Crystal	System	Functional	Remark	Dopant–vacancy pair binding energy, adjacent Hf vacancy, positive if attractive [eV]
In_Hf in a-Hf₄₁Si₁₁N₄₈	mean over sites	r²SCAN	not checked against measurements; a learned potential made the glass; some hops differ from the host atom's; sites were chosen for an easy hop of the host's atom	0.00